Simulation summary

W substituting for Sc (3-fold site) in Sc3C2Sb (space group P63/mmc) (1 in 18) was studied in r2SCAN meta-GGA (remark: doubtful: the cells may differ in a second way, such as a distortion that only some of them made, so their differences needn't come from the stated change), where its mean density of states in a window of roughly ±0.4 eV centred on E_F equals 0.320 states/eV per atom. Within HSE06 hybrid DFT, Ag1 Ba8 Rh3 (space group R-3m) is found to have a mean density of states in a window of roughly ±0.4 eV centred on E_F of 0.542 states/eV per atom. Within r2SCAN meta-GGA, Mo substituting for Pt (next to 5 Se and 1 Te) in Ti2Pt2Se7Te (space group Pm) (1 in 4) is found to have a mean density of states in a window of roughly ±0.4 eV centred on E_F of 0.429 states/eV per atom. Within HISS, a Rh dopant on an Al site (RhAl) in gamma′-Pt3Al (site fraction 1/8) is found to have a mean density of states in a window of roughly ±0.4 eV centred on E_F of 0.539 states/eV per atom.